Simulation summary

NaLiPb2Cl6 [R3, No. 146] by r²SCAN+rVV10 -> ΔE(VB1–VB2) 0.12 eV
BaSr2SnSe4 [Imma, No. 74] by r²SCAN+rVV10 -> ΔE(VB1–VB2) 0.10 eV
CdTe [P4_2/mnm, No. 136] by r²SCAN+rVV10 -> ΔE(VB1–VB2) 0.00 eV
AgAlP2S6 [Fdd2, No. 43] by DFT (r2SCAN) -> ΔE(VB1–VB2) 0.00 eV
BaNdAgS3 [Cmcm, No. 63] by r²SCAN+rVV10 -> ΔE(VB1–VB2) 0.00 eV
PrPmO2(O2) [Cm, No. 8] by DFT (r2SCAN) -> ΔE(VB1–VB2) 0.41 eV
Rb2AgCuCl4 [Fddd, No. 70] by r²SCAN+rVV10 -> ΔE(VB1–VB2) 0.00 eV
La4Ti3O12 [P-1] by DFT (r2SCAN) -> ΔE(VB1–VB2) 0.00 eV
N2H4·H2O [P3_121, No. 152] by r²SCAN+rVV10 -> ΔE(VB1–VB2) 0.11 eV
Lu2Hf2O7 [C2/m, No. 12] by DFT (r2SCAN) -> ΔE(VB1–VB2) 0.33 eV
C18H10F8 [P-1, No. 2] by r²SCAN+rVV10 -> ΔE(VB1–VB2) 0.99 eV
C16H28N2O10PtS4 [P-1, No. 2] by r²SCAN+rVV10 -> ΔE(VB1–VB2) 0.17 eV